Simulation summary

| compound | space group | case | experiment | method | result |
|---|---|---|---|---|---|
| Tl2Zr(BO3)2 | P6_3 | - | - | r2SCAN+rVV10 | density ρ 6.19 g/cm³; signed distance to the hull of all other phases (positive above) 11 meV per atom; crystal binding energy relative to isolated atoms 6.14 eV per atom |
| Sc3Zr2In3 | P6_3/mcm | - | - | r2SCAN | density ρ 5.78 g/cm³; crystal binding energy relative to isolated atoms 4.22 eV per atom; density of states at the Fermi energy 1.147 per eV per atom |
| cesium tetrafluoroaluminate (CsAlF4) | I4_1/a | - | - | r2SCAN | density ρ 3.29 g/cm³; signed distance to the hull of all other phases (positive above) 75 meV per atom; crystal binding energy relative to isolated atoms 4.88 eV per atom |
| CaMn2N2 | P4_2/nmc | - | - | r2SCAN | density ρ 4.24 g/cm³; signed distance to the hull of all other phases (positive above) 39 meV per atom; crystal binding energy relative to isolated atoms 4.38 eV per atom |
| MgTi4N2 | R3m | - | - | r2SCAN | density ρ 4.23 g/cm³; crystal binding energy relative to isolated atoms 5.47 eV per atom; density of states at the Fermi energy 0.75 per eV per atom |
| CsTiBr3 | Cmcm | - | - | r2SCAN+rVV10 | density ρ 4.47 g/cm³; signed distance to the hull of all other phases (positive above) -49 meV per atom; crystal binding energy relative to isolated atoms 3.74 eV per atom |
| DyNi4B4 | R-3m | no spin | - | PBE | density ρ 8.14 g/cm³; density of states at the Fermi energy 0.32 per eV per atom |
| RbCu4SeS3 | P-6m2 | - | - | r2SCAN | density ρ 4.91 g/cm³; signed distance to the hull of all other phases (positive above) 89 meV per atom; crystal binding energy relative to isolated atoms 3.50 eV per atom; density of states at the Fermi energy 0.27 per eV per atom |
| copper monosulfide (CuS) | F-43m | - | CuS (P63/mmc): density 4.76 g/cm³, cohesive energy 668 kJ/mol, or 3.46 eV per atom (heats of formation) | r2SCAN | density ρ 4.61 g/cm³; crystal binding energy relative to isolated atoms 3.70 eV per atom; density of states at the Fermi energy 0.82 per eV per atom |
| ZrNiGa | Pnma | no spin | - | PBE | density ρ 7.60 g/cm³; crystal binding energy relative to isolated atoms 5.14 eV per atom; density of states at the Fermi energy 0.72 per eV per atom |
| LaAuSn | F-43m | - | - | r2SCAN | density ρ 8.93 g/cm³; signed distance to the hull of all other phases (positive above) -77 meV per atom; crystal binding energy relative to isolated atoms 4.49 eV per atom |
| V8O9 | P-1 | - | - | r2SCAN+U | density ρ 5.29 g/cm³; signed distance to the hull of all other phases (positive above) 8 meV per atom; density of states at the Fermi energy 0.38 per eV per atom |
| Zr2Ti3Si4 | P21/c | - | - | r2SCAN | density ρ 4.99 g/cm³; signed distance to the hull of all other phases (positive above) -76 meV per atom; crystal binding energy relative to isolated atoms 5.86 eV per atom; density of states at the Fermi energy 0.56 per eV per atom |
| Al2SiS | Pna2_1 | - | - | r2SCAN | density ρ 2.19 g/cm³; crystal binding energy relative to isolated atoms 4.14 eV per atom |
| BaCeAc3O7 | R3m | - | - | r2SCAN | density ρ 8.08 g/cm³; signed distance to the hull of all other phases (positive above) 29 meV per atom; crystal binding energy relative to isolated atoms 6.49 eV per atom |
| URuP | Pnma | - | - | r2SCAN | density ρ 11.95 g/cm³; signed distance to the hull of all other phases (positive above) 64 meV per atom; crystal binding energy relative to isolated atoms 5.94 eV per atom; density of states at the Fermi energy 0.87 per eV per atom |
| Tl2Pd3S4 | Fddd | - | - | r2SCAN | density ρ 6.99 g/cm³; signed distance to the hull of all other phases (positive above) 17 meV per atom; crystal binding energy relative to isolated atoms 3.60 eV per atom |
| PbBiTe2Br | P6_3mc | - | - | r2SCAN+rVV10 | density ρ 7.08 g/cm³; signed distance to the hull of all other phases (positive above) 24 meV per atom; crystal binding energy relative to isolated atoms 2.95 eV per atom |
| NaMg2GaS4 | I-42m | - | - | r2SCAN | density ρ 2.45 g/cm³; signed distance to the hull of all other phases (positive above) 32 meV per atom; crystal binding energy relative to isolated atoms 3.77 eV per atom |
| ReIr3 | Pm-3m | - | - | PBE | density ρ 21.79 g/cm³; crystal binding energy relative to isolated atoms 7.56 eV per atom; density of states at the Fermi energy 1.00 per eV per atom |
| RaBa2Lu2UO9 | P-3m1 | - | - | r2SCAN | density ρ 8.43 g/cm³; crystal binding energy relative to isolated atoms 6.50 eV per atom |
| LaIr3In4 | P4/mmm | - | - | r2SCAN | density ρ 11.13 g/cm³; crystal binding energy relative to isolated atoms 4.81 eV per atom; density of states at the Fermi energy 0.65 per eV per atom |
| CsAuAs2 | C2/m | - | - | r2SCAN+rVV10 | density ρ 6.46 g/cm³; crystal binding energy relative to isolated atoms 3.08 eV per atom |
| Cs3CrF5 | P4/mmm | - | - | r2SCAN+U | density ρ 4.67 g/cm³ |
| La2Pd2In | P4/mbm | - | - | r2SCAN | density ρ 8.09 g/cm³; crystal binding energy relative to isolated atoms 4.59 eV per atom; density of states at the Fermi energy 0.62 per eV per atom |
| LaB3O6 | P21 | - | LaB3O6 (monoclinic, C2/c): density 4.18 g/cm³ (single crystal) | PBE | density ρ 4.88 g/cm³; signed distance to the hull of all other phases (positive above) 31 meV per atom; crystal binding energy relative to isolated atoms 6.90 eV per atom |
| SbS2ClF6 | Cm | - | - | rev-vdW-DF2 | density ρ 2.78 g/cm³; signed distance to the hull of all other phases (positive above) 131 meV per atom |
| triclinic copper(II) tungstate | - | - | density 7.79 g/cm³ (distorted wolframite, single crystal, X-ray density, X-ray diffraction) | PBEsol | density ρ 7.77 g/cm³ |
| TcOF2 | Cc | - | - | r2SCAN+rVV10 | density ρ 5.10 g/cm³; signed distance to the hull of all other phases (positive above) -14 meV per atom; crystal binding energy relative to isolated atoms 4.97 eV per atom |
| Li7Cu2Ga | Imma | - | - | r2SCAN | density ρ 2.74 g/cm³; crystal binding energy relative to isolated atoms 2.22 eV per atom; density of states at the Fermi energy 0.40 per eV per atom |
| M-fergusonite lutetium niobate | - | - | - | r2SCAN | density ρ 7.75 g/cm³; signed distance to the hull of all other phases (positive above) -105 meV per atom; crystal binding energy relative to isolated atoms 7.11 eV per atom |
| La2Fe5Ni12 | R32 | - | - | r2SCAN | density ρ 8.36 g/cm³; signed distance to the hull of all other phases (positive above) 33 meV per atom; crystal binding energy relative to isolated atoms 4.72 eV per atom; density of states at the Fermi energy 0.82 per eV per atom |